{"compound": "(01-13)-oriented CdI2-type tin diselenide surface", "system": "Se-terminated, with Sn beneath, from the bulk band edges", "method": "HSE06", "electron affinity [eV]": 5.12, "observed": "SnSe2 (P-3m1): electron affinity = 5.18 eV (n-type)"}
{"compound": "(11-2)-oriented BaCuS4Ta surface", "space_group": "P2_1/m, #11", "system": "CuS-terminated, with BaS beneath, from the bulk band edges", "method": "HSE06", "electron affinity [eV]": 3.44}
{"compound": "zinc titanium nitride (ZnTiN2)", "space_group": "I-42d, #122", "system": "(110) facet, ZnTiN2-terminated, with ZnTiN2 beneath, from the bulk band edges", "method": "r2SCAN", "electron affinity [eV]": 2.74}
{"compound": "open-framework silicon (Si24)", "space_group": "Cmcm, #63", "system": "(010) facet, terminated by half a plane of Si, with Si beneath, from the bulk band edges", "method": "r2SCAN", "electron affinity [eV]": 3.92, "observed": "Si (diamond, Fd-3m): electron affinity = 4.05 eV (300 K)"}
{"compound": "stannite Ag2CdGeSe4", "space_group": "I-42m", "system": "(103) surface, ending in Ag over Se, from the bulk band edges", "method": "HSE06", "electron affinity [eV]": 4.90}
{"compound": "(101)-oriented chalcopyrite silver gallium selenide surface", "space_group": "I-42d, #122", "system": "Ag-terminated, with Se beneath, from the bulk band edges", "method": "HSE06", "electron affinity [eV]": 4.33}
{"compound": "Cs2KCoF6", "space_group": "Immm", "system": "(110) surface, ending in half a plane of Cs over F, from the bulk band edges", "method": "r2SCAN+U", "electron affinity [eV]": 3.16}
{"compound": "(110)-oriented Bi2CuKS4 surface", "space_group": "Cmc2_1, #36", "system": "S-terminated, with K beneath, from the bulk band edges", "method": "HSE06", "electron affinity [eV]": 3.66}
{"compound": "(010)-oriented BaCoO7P2 surface", "space_group": "P-1, #2", "system": "O-terminated, with O and O beneath, from the bulk band edges", "method": "r2SCAN+U", "electron affinity [eV]": 3.10}
{"compound": "(210)-oriented rutile germanium dioxide surface", "system": "O-terminated, with Ge beneath, from the bulk band edges", "method": "HSE06", "electron affinity [eV]": 5.38}
{"compound": "(20-1)-oriented CdCu2S3SeSn surface", "space_group": "Cm, #8", "system": "Cu2SeS-terminated, with CdSnS2 beneath, from the bulk band edges", "method": "HSE06", "electron affinity [eV]": 5.16}
{"compound": "(100)-oriented ZrCuSiAs-type AsLaMnO surface", "space_group": "P4/nmm, #129", "system": "AsLaMnO-terminated, with AsLaMnO beneath, from the bulk band edges", "method": "HSE06", "electron affinity [eV]": 2.29}